DFT results

crystal & symmetry & case & theory & remark & result \\
\hline
gas-phase reaction HBr → Br + H & - & - & a collision-limit estimate on CCSD(T)//PBE0-D3(BJ) with Lindemann falloff & not checked against measurements & log10 of an upper bound on the rate constant in s⁻¹ (300 °C, in 100 Pa of N2) -25.8 \\
perovskite-structured CaZrO$_{3}$ & - & (001) epitaxial film at a biaxial misfit strain of -1%, P21/m phase, pseudocubic axes chosen so that a ≤ b & PBEsol on r²SCAN+rVV10 geometries & not checked against measurements & mean Born effective charge of Ca along a 2.44 e; mean Born effective charge of Ca along b 2.34 e; mean Born effective charge of Ca along c 2.46 e; mean Born effective charge of Zr along a 5.88 e; mean Born effective charge of Zr along b 5.75 e; mean Born effective charge of Zr along c 5.80 e \\
aqueous H$_{2}$O$_{2}$ oxidation of the Si–H bond in the SiGe model cluster SiH$_{2}$(GeH$_{3}$)–H & - & stepwise oxidative pathway, 1 M etchant, 3 added explicit waters & ωB97M-V/SMD//B3LYP-D4 & this method missed its lab check; in ωB97M-V/SMD it lies below a neighboring minimum, so is no barrier from that side & Gibbs energy of the first transition state relative to the separated reactants (Si-O forms and 2 H transfers, 25 °C) 102.5 kJ/mol \\
low-density non-crystalline InGaZnO$_{4}$ (mass density 5.53 g/cm³) & - & O atom (bonded to 1 In and 2 Zn; 3.29 Å from the defect) at an O vacancy (charge 0; the missing O was bonded to 2 Ga and 2 Zn; nearest metals Ga at 1.2 Å, Zn at 1.8 Å, Zn at 1.9 Å, Ga at 2.6 Å and Ga at 2.9 Å) & HSE06 on r²SCAN geometries & such values missed their lab check; a learned potential made the glass & quadrupole coupling C_Q of ¹⁷O 5.16 MHz \\
pristine platinum (111) surface & - & one impact of a neutral 14.3 eV Xe atom, target at 0 K, bombarded at 45° to the normal, line of incidence 1.72 and 1.99 Å from two Pt atoms in the top surface plane, depth zero at the highest host atom, negative on the vacuum side & r²SCAN molecular dynamics & one trajectory, not a mean & gain in potential energy (at 80.5 fs) 3.75 eV; gain in potential energy (at 90.9 fs) 3.24 eV; gain in potential energy (at 127.8 fs) 3.67 eV; gain in potential energy (at 164.5 fs) 2.93 eV; gain in potential energy (at 218 fs) 3.11 eV; gain in potential energy (at 253.7 fs) 3.06 eV \\
unsupported 2-cation-layer HfO$_{2}$ (100) slab cleaved from the monoclinic P21/c phase & - & without adsorbed species & r²SCAN+rVV10 & not checked against measurements & surface energy (mean of both faces) 2.05 J/m²; energy relative to the bulk monoclinic (P21/c) phase 1737.6 meV per cation; magnitude of the difference between its faces' vacuum levels 0.00 eV \\
α-quartz SiO2(0001) with 9.7 geminal silanols per nm² & - & etch step (*O)SiF3 + CF2(g) → SiF3-CF2-*O (CF2 inserting into the Si-O back bond; once the site has reacted with 1 HF), 1.44 nm² cell & r²SCAN+rVV10 & - & Si-C distance at the transition state (a bond that the reaction forms) 1.89 Å; O-C distance at the transition state (a bond that the reaction forms) 1.96 Å; Si-O distance at the transition state (a bond that the reaction breaks) 1.83 Å; lower bound on the transition state's imaginary frequency 109 cm-1 \\
Rb & Im-3m & r2SCAN structure & DFT-r2SCAN & - & product ρλ of resistivity and mean free path (constant mean free path) 26.4 ×10⁻¹⁶ Ω m² \\
MoSi2-type Ti$_{2}$Zn & I4/mmm, tetragonal & r2SCAN lattice parameters and atomic positions & PBEsol + Boltzmann transport with a constant mean free path & not checked against measurements & transverse orbital magnetoresistance Δρ/ρ (averaged over three axes, with field times mean free path at 100 T nm) 0.47 %; transverse orbital magnetoresistance Δρ/ρ (averaged over three axes, with field times mean free path at 1000 T nm) 22 %; longitudinal orbital magnetoresistance Δρ/ρ (averaged over three axes, with field times mean free path at 100 T nm) 0.22 %; longitudinal orbital magnetoresistance Δρ/ρ (averaged over three axes, with field times mean free path at 1000 T nm) 10 % \\
In-Ga-O in the amorphous phase (In:Ga at. ratio 3:1) & - & O atom (bonded to 4 In; 3.64 Å from the defect) at an O vacancy (charge +2; the missing O was bonded to 4 In and 1 Ga; nearest metals Ga at 2.2 Å, In at 2.2 Å, In at 2.4 Å, In at 2.5 Å and In at 2.6 Å) & HSE06 on r²SCAN geometries & such values missed their lab check; a learned potential made the glass; includes a lasting rearrangement of the glass & quadrupole coupling C_Q of ¹⁷O 3.01 MHz \\
HfO$_{2}$ (monoclinic, (001) orientation) on SiO$_{2}$ (amorphous) & - & O atom (bonded to 3 Hf at 2.03 to 2.24 Å; 2.2 Å from the defect's centre; 2.9 Å into the monoclinic HfO2 from the interface) at an O vacancy (charge +2; 1.8 Å into the monoclinic HfO2 from the interface) in a stack & HSE06 ΔSCF & atoms' shifts narrowly missed their lab check; one small model of the interface; atoms move off their sites & core-level O 1s binding-energy shift (relative to the mean line inside the monoclinic HfO2 without the defect) 0.59 eV \\
Rh & Fm$\bar{3}$m, cubic & cleavage along the (110) plane, split where the atomic layer spacing is 1.34 Å & DFT-r2SCAN & r2SCAN probably overstates the clean faces' magnetism & rigid separation energy (at a rigid opening of 0.15 Å) 0.160 J/m²; rigid separation energy (at a rigid opening of 0.3 Å) 0.535 J/m²; rigid separation energy (at a rigid opening of 0.45 Å) 1.010 J/m²; rigid separation energy (at a rigid opening of 0.55 Å) 1.345 J/m²; rigid separation energy (at a rigid opening of 0.6 Å) 1.514 J/m²; rigid separation energy (at a rigid opening of 0.8 Å) 2.169 J/m² \\
Al(CH3CH(CH2)CH3)2(CH3) adsorbed on Al-terminated γ-TiAl(110) & - & - & RPBE//rev-vdW-DF2 & the same calculation in rev-vdW-DF2 missed its lab check & adsorption energy (negative if bound) 0.26 eV; formation energy (against Al(s), CH4(g) and H2(g)) 7.38 eV \\
the first transition state in the aqueous cleavage of the Si-Ge bond of Si(GeH3)2F-GeH3 (a cluster model of SiGe) by HF & - & 3 further explicit waters, etchant at 1 mol/L, associative path; at this point: Si-F forms and 2 H transfers & B3LYP-D4/C-PCM & - & Si-Ge distance (bond to the leaving group) 2.391 Å; magnitude of the imaginary frequency 447 cm-1; Si-F distance (forming bond) 2.257 Å; angle between the forming bond and the bond to the leaving group 81 degrees \\
α-Al$_{2}$O$_{3}$ & R$\bar{3}$c, rhombohedral & pair made of substitutional Cl on the O site and substitutional C on the Al site, charge +2, atom: O with 1 C at 1.30 Å and 2 Al at 1.97 to 2.06 Å, 1.3 Å from the defect & r²SCAN ΔSCF & such values missed their lab check & core-level O 1s binding-energy shift (relative to the perfect crystal) 3.13 eV; initial-state part of the O 1s shift (relative to the perfect crystal) 3.16 eV; final-state (screening) part of the O 1s shift (relative to the perfect crystal) -0.03 eV \\
4H-SiC & P6$_{3}$mc, hexagonal & pair made of N at an interstitial site and N at an interstitial site, 4H polytype, charge -2, Cs symmetry, local vibrational mode: the highest of 6 found about its light atoms & PBEsol at r²SCAN's lattice & further local modes may be missing & harmonic wavenumber 1229 cm-1 \\
NiSi & Pnma, orthorhombic & Al diffusing by the vacancy mechanism, Si sublattice, paired with V_Si, lattice parameters b < a < c & RPBE on r²SCAN geometries & not checked against measurements; an upper bound; activation energies built on it missed their lab check & migration barrier (along [010]) 1.32 eV; upper bound on the migration barrier (in all three dimensions) 1.44 eV; top of the highest hop in which the guest moves (above the lowest guest-vacancy pair) 0.52 eV \\
gaseous TaCl2(NMe2) & - & name: dichloro(dimethylamido)tantalum & binary-encounter-Bethe (BEB) theory on Hartree-Fock orbitals with an ωB97M-V threshold & not checked against measurements; Hartree-Fock's electronic state may differ from DFT's; a ground state's spin is unsure; spin-contaminated & electron-impact ionization rate coefficient (Maxwellian electrons, kT = 2 eV) 1.3e-15 m³/s; electron-impact ionization rate coefficient (Maxwellian electrons, kT = 3 eV) 6.6e-15 m³/s; electron-impact ionization rate coefficient (Maxwellian electrons, kT = 5 eV) 3.2e-14 m³/s; electron-impact ionization rate coefficient (Maxwellian electrons, kT = 10 eV) 1.4e-13 m³/s \\
a 4-atom Co cluster on Ru(0001), with a quarter layer of O in hcp hollows (2×2) & - & lowest flat-lying form & r²SCAN+rVV10 & the slab's magnetism may be an artefact & shortest Co-Co distance within the cluster 2.29 Å; shortest distance to a surface O atom 1.95 Å; net Bader charge on the cluster 1.25 e; net Hirshfeld spin moment on the cluster 8.1 μB; adhesion energy against the free cluster frozen in this shape (positive if bound) 8.94 eV \\
CH$_{3}$C(C)C(CH$_{2}$)CH$_{2}$* → CH$_{2}$CCH$_{2}$* + CH$_{3}$CC* on Al-terminated RuAl(100) & - & - & harmonic transition-state theory on RPBE//rev-vdW-DF2 & - & log10 of the forward rate constant in s⁻¹ (200 °C) -1.2; log10 of the forward rate constant in s⁻¹ (300 °C) 1.3; log10 of the forward rate constant in s⁻¹ (400 °C) 3.2; log10 of the backward rate constant in s⁻¹ (300 °C, per site at unit coverages) 1.0 \\
gas-phase dissociation SiH2=NH → SiH2 + NH & - & parent molecule: silanimine & ωB97M-V//ωB97X-D3(BJ) & not checked against measurements & bond dissociation energy at 0 K 4.57 eV \\
SiCl$_{2}$I_ads → SiClI_ads + Cl_ads on silicon-terminated CoSi$_{2}$(111) & - & - & harmonic transition-state theory on r²SCAN+rVV10//rev-vdW-DF2 & the same calculation in rev-vdW-DF2 missed its lab check on barriers & log10 of the forward rate constant in s⁻¹ (200 °C) 9.9; log10 of the forward rate constant in s⁻¹ (300 °C) 10.4; log10 of the forward rate constant in s⁻¹ (400 °C) 10.7; log10 of the backward rate constant in s⁻¹ (300 °C, per site at unit coverages) 9.0 \\
clean (110) surface of tungsten & - & MoCl5 adsorbed on a full inhibitor layer of 3-hexyne (bound by hexyne → C6H9* + ½ H2; 3.4 per nm²), less one molecule per cell,, 1.48 nm² supercell & r²SCAN+rVV10 & - & shortest distance from the molecule's Cl to the surface's W 2.44 Å; shortest distance from the molecule's Mo to the surface's W 2.58 Å; height of the precursor's Mo above the undisturbed layer's top heavy atom -2.0 Å; net Bader charge of the adsorbed molecule -1.96 e \\
elementary step CH$_{3}$C(O)CHCCH* + * → CH$_{3}$CCHCCH* + O* on Mo(321) & - & - & harmonic transition-state theory on rev-vdW-DF2 & this method missed its lab check on barriers & log10 of the forward rate constant in s⁻¹ (200 °C) 11.0; log10 of the forward rate constant in s⁻¹ (300 °C) 11.3; log10 of the forward rate constant in s⁻¹ (400 °C) 11.5; log10 of the backward rate constant in s⁻¹ (300 °C, per site at unit coverages) -2.5 \\